At the HSE06 + transition-state theory with a kT/h prefactor level, V_O near the interfaces of a HfO₂/SiO₂ bilayer on Si(110) (4.8 Å into the amorphous HfO2 from interface 2, the first interface of SiO2 with HfO2, total charge +1, reaction: H in the O vacancy → the vacancy + H on a nearby anion) (remark: one path at one site in one model; not checked against measurements) shows a log10 of the zero-point-corrected forward rate per second (at 125 °C) of -22.2 and a log10 of the zero-point-corrected forward rate per second (at 400 °C) of -7.6.
According to HISS + transition-state theory with a kT/h prefactor, oxygen vacancy (V_O) close to the interface between amorphous La₂O₃ and amorphous SiO₂ (1.2 Å into the amorphous SiO2 from interface 1, total charge 0, reaction: Si-Si + HF → Si-F + H-Si) (remark: one path at one site in one model; may include a change elsewhere in the stack; not checked against measurements) has a log10 of the zero-point-corrected forward rate per second (at 125 °C) of -6.9 and a log10 of the zero-point-corrected forward rate per second (at 400 °C) of 1.4.